Calculated properties

Compound; Case; Method; Remark; Adsorption energy relative to that on the clean surface (positive = destabilized) [eV]
Ir(cod)Cp adsorbed on Ir(111) precovered with 1.2 (Cp) per nm²; 1.61 nm² cell, cod: 1,5-cyclooctadiene; optB88-vdW//rev-vdW-DF2; "the same calculation in rev-vdW-DF2 missed its lab check on clean surfaces; it binds differently on the clean surface"; 0.03
AlH(CH3)2 adsorbed on Al-terminated RuAl(100) precovered with 3.1 (Cp) per nm²; 1.61 nm² cell; optB88-vdW//rev-vdW-DF2; "the same calculation in rev-vdW-DF2 missed its lab check on clean surfaces; an adsorbed state may be short-lived; the clean surface's cell may differ in width; it binds differently on the clean surface"; 0.82
EtCpH adsorbed on Ni/Si-terminated NiSi(111) precovered with 1.9 (EtCp) per nm²; 1.54 nm² cell, EtCpH: 1-ethylcyclopentadiene; RPBE//rev-vdW-DF2; "the same calculation in rev-vdW-DF2 missed its lab check on clean surfaces; the clean surface's cell may differ in width"; 0.69
Al(CH3)3 adsorbed on Al/Co-terminated CoAl(110) precovered with 6.6 CH3 per nm²; 0.91 nm² cell; r2SCAN+rVV10//rev-vdW-DF2; "the same calculation in rev-vdW-DF2 missed its lab check on clean surfaces; an adsorbed state may be short-lived; it may split as it lands; the slab's lower magnetic state isn't used; it binds differently on the clean surface"; 1.14
Co(iPr-amd)2 adsorbed on Si-terminated CoSi2(111) precovered with 4.0 CH3 per nm²; 1.49 nm² cell, iPr-amd: N,N'-diisopropylacetamidinate; r2SCAN+rVV10//rev-vdW-DF2; "the same calculation in rev-vdW-DF2 missed its lab check on clean surfaces; may be bound too weakly, as this method favours another spin; it binds differently on the clean surface"; 1.79
CH2CH2OH(ad) on a Mo(110) slab preloaded with 2.3 C5H4Et groups per nm²; periodic surface cell of 1.75 square nanometres; RPBE//rev-vdW-DF2; "the same calculation in rev-vdW-DF2 missed its lab check on clean surfaces; the clean surface was searched harder than the layer; the clean surface's cell may differ in width"; 1.44
C2H5/Ru(0001) with 2.5 acac nm⁻² preadsorbed; 1.59 nm² cell, acac: acetylacetonate; RPBE//rev-vdW-DF2; "the same calculation in rev-vdW-DF2 missed its lab check on clean surfaces; the clean surface's cell may differ in width"; 0.28
N_ad on acac/Rh(111) with an acac areal density of 1.9 nm⁻²; 1.57 nm² cell, acac: acetylacetonate; optB88-vdW//rev-vdW-DF2; "the same calculation in rev-vdW-DF2 missed its lab check on clean surfaces; the clean surface's cell may differ in width"; -0.02
SiHI2 adsorbed on Si-terminated MnP-type RhSi(011) (axes b < a < c) precovered with 4.4 PF3 per nm²; periodic surface cell of 1.58 square nanometres; optB88-vdW//rev-vdW-DF2; "the same calculation in rev-vdW-DF2 missed its lab check on clean surfaces; an adsorbed state may be short-lived"; 1.50
Si2Cl6 adsorbed on Si-terminated tetragonal MoSi2(112) precovered with 3.0 (Cp) per nm²; periodic surface cell of 1.65 square nanometres; RPBE//rev-vdW-DF2; "the same calculation in rev-vdW-DF2 missed its lab check on clean surfaces; the search may have missed a lower arrangement of the layer; the clean surface's cell may differ in width"; 0.05
SiH3Cl/Si-terminated Mo3Si(110) with an Cl precoverage of 8.9 nm⁻²; periodic surface cell of 1.35 square nanometres; rev-vdW-DF2; "this method missed its lab check on clean surfaces; it binds differently on the clean surface"; 1.33
TiF4 adsorbed on Al-terminated Al3Ti(110) precovered with 15.0 F per nm²; 1.4 nm² cell; r2SCAN+rVV10//rev-vdW-DF2; "the same calculation in rev-vdW-DF2 missed its lab check on clean surfaces; the surface itself rearranges; an adsorbed state may be short-lived; the layer has a lower arrangement that the search missed; may include a further rebuilding of the surface; it binds differently on the clean surface"; 2.21